DFT-PBEsol predicts that the band of the O-H stretch of hydrogen-bonded OH bonded to Si (the lower in wavenumber of 2 such; one mode per cell) at the reacting site before the step Sn-O-H* + HfCl4 → Sn-O-HfCl3* + HCl (earlier: SnCl4 binds at O-H and loses Cl as HCl, then H2O replaces the grafted group's Cl with OH, releasing HCl (three times)) on α-cristobalite SiO2(101) with 4.9 single silanols per nm² (1.6 nm² cell) (remark: such values missed their lab check in r2SCAN+rVV10) has a harmonic frequency ω of 3103 cm-1.

r2SCAN+rVV10 gives the band of the symmetric Si-H stretch of SiH3 bonded to Si (2 modes per cell) at the reacting site after the step Si2H6(g) → SiH3* + SiH3* (at the two atoms of one dimer (bare Si and bare Si)) on Si₀.₇₅Ge₀.₂₅(001)(2×1) with chemisorbed H on all spectator sites (2.4 nm² cell) (remark: the product may have lower forms) a harmonic vibrational frequency (intensity-weighted average) of 2194 cm-1, an anharmonic wavenumber estimated from a Morse potential of 2117 cm-1 and a harmonic wavenumber after deuteration (H → D) of 1561 cm-1.

harmonic transition-state theory on rev-vdW-DF2 gives the dissociation step *Al(CH₃)₃ → *Al(CH₃)₂ + *CH₃ on Cl/Mo(110) with 5.3 Cl atoms per nm² already on the surface (1.12 nm² cell) (remark: this method missed its lab check on clean surfaces' barriers; an adsorbed state may be short-lived; the layer rearranges into a higher form than its reference, and a lower one may exist; may be too fast, as any rise to the separated fragments isn't counted) a log10 kf(200 °C) in s⁻¹ of 11.8, a log10 kf(300 °C) in s⁻¹ of 12.1 and a log10 kf(400 °C) in s⁻¹ of 12.4.

DD-PBE0 on HSE06 geometries gives a F-for-O substitution paired with a Zr-for-Y substitution in C-type Y₂O₃ (charge -1, spin 1/2, on the Y site with 6 O at a mean 2.28 Å, about C1 symmetry, nucleus: O with 4 Y at 2.23 to 2.28 Å, 4.06 Å from the atom with the most spin) a ¹⁷O isotropic hyperfine coupling constant of -14.6 MHz, a ¹⁷O dipolar hyperfine coupling T (A∥ = a_iso + 2T) of -3.39 MHz, an e²qQ/h for ¹⁷O of -0.83 MHz and an atomic spin population (Voronoi partitioning) of 0.062 electrons.

PBEsol on HSE06 geometries gives a La-for-Hf substitution paired with Li at an interstitial site in monoclinic HfO₂ (P2₁/c, no. 14) (charge +2, spin 1, about C1 symmetry, nucleus: La with 7 O at 2.29 to 2.44 Å, part of the defect, 2.38 Å from the atom with the most spin) an atomic spin population (Voronoi partitioning) of 0.046 electrons.

rev-vdW-DF2 predicts that RhF4 adsorbed on Al/Rh-terminated RhAl(110) precovered with 7.9 C per nm² (1.01 nm² cell) (remark: this method missed its lab check on clean surfaces; the surface itself rearranges; the layer rearranges into a lower form than its reference; the layer has a lower arrangement that the search missed; may include a further rebuilding of the surface; the layer is metastable) has an adsorption energy, with more negative values meaning stronger binding of -8.99 eV and a ΔE_ads relative to the clean surface (positive = weaker adsorption) of -2.44 eV.

HSE06 on r2SCAN geometries gives an O atom (bonded to 1 In, 1 Ga and 2 Zn; 3.58 Å from the defect) at interstitial H (charge -1; as H on metal; nearest metals Zn at 1.6 Å, Ga at 1.7 Å, Zn at 3.0 Å, Ga at 3.2 Å and In at 3.3 Å) in InGaZnO₄ quenched into the amorphous state at 3 K ps⁻¹ (remark: such values missed their lab check; a learned potential made the glass; usually not the lowest form at this charge; the sign means little, as η is near 1) a ¹⁷O quadrupole coupling constant (C_Q) of 3.08 MHz.

r2SCAN+rVV10 predicts that a Pb-for-Hf substitution in CdI2-type HfS₂ has a Bader charge on Pb for defect charge state q = 0 of 1.32 e, a Bader charge on Pb for defect charge state q = -1 of 1.16 e and a Bader charge on Pb for defect charge state q = -2 of 1.01 e.